Simulation summary

Crystal	Case	Theory	Result
gaseous PCl2Br⁻	doublet, anion of: bromodichlorophosphine	ωB97X-D3(BJ)	net atomic charge of phosphorus in the Hirshfeld scheme 0.07 e; lowest Cl Hirshfeld atomic charge -0.37 e; maximum Hirshfeld partial charge among the Cl atoms -0.16 e; net atomic charge of bromine in the Hirshfeld scheme -0.54 e; Hirshfeld atomic spin population of phosphorus 0.76; lowest spin population on an individual chlorine atom from Hirshfeld analysis 0.08
gaseous PCl2(OtBu)	name: (tert-butoxy)dichlorophosphine	ωB97X-D3(BJ)	net atomic charge of phosphorus in the Hirshfeld scheme 0.27 e; Hirshfeld atomic charge of each Cl -0.12 e; Hirshfeld charge q(OtBu) -0.03 e
gaseous P(OH)⁻	doublet, anion of: hydroxophosphorus	ωB97X-D3(BJ)	net atomic charge of phosphorus in the Hirshfeld scheme -0.75 e; OH group charge (Hirshfeld) -0.25 e; Hirshfeld atomic spin population of phosphorus 0.89; Hirshfeld fragment spin population ρ_spin of the hydroxo ligand 0.11
gaseous POCl2	name: dichlorooxophosphorus	ωB97X-D3(BJ)	net atomic charge of phosphorus in the Hirshfeld scheme 0.38 e; net atomic charge of oxygen in the Hirshfeld scheme -0.32 e; Hirshfeld atomic charge of each Cl -0.03 e; Hirshfeld atomic spin population of phosphorus 0.49; Hirshfeld atomic spin population of oxygen 0.22; spin population (Hirshfeld) of each chlorine atom 0.14
gaseous P(NCO)3⁻	doublet, anion of: tris(isocyanato)phosphine	ωB97X-D3(BJ)	net atomic charge of phosphorus in the Hirshfeld scheme 0.25 e; least positive Hirshfeld charge on one isocyanato ligand -0.48 e; most positive Hirshfeld charge on one isocyanato ligand -0.29 e; Hirshfeld atomic spin population of phosphorus 0.04; lowest Hirshfeld spin population on one isocyanato ligand 0.00; highest Hirshfeld spin population on one isocyanato ligand 0.48
gaseous P(NMe2)2⁺	singlet, cation of: bis(dimethylamido)phosphorus	ωB97X-D3(BJ)	net atomic charge of phosphorus in the Hirshfeld scheme 0.42 e; Hirshfeld charge q(NMe2) of each dimethylamido ligand 0.29 e
gaseous P(OMe)2	name: dimethoxophosphorus	ωB97X-D3(BJ)	net atomic charge of phosphorus in the Hirshfeld scheme 0.20 e; stockholder (Hirshfeld) charge per MeO ligand -0.10 e; Hirshfeld atomic spin population of phosphorus 0.77; Hirshfeld spin on each OCH3 ligand 0.11
gaseous PMe2(NEt2)	name: (diethylamino)dimethylphosphine	ωB97X-D3(BJ)	net atomic charge of phosphorus in the Hirshfeld scheme 0.14 e; Hirshfeld charge on each CH3 ligand -0.04 e; net Hirshfeld charge on the diethylamide ligand -0.06 e